DFT results

* lithium chromium fluoride (LiCr2F6) [Pc, #7]: r²SCAN+U magnetization M 0.78 Bohr magnetons per atom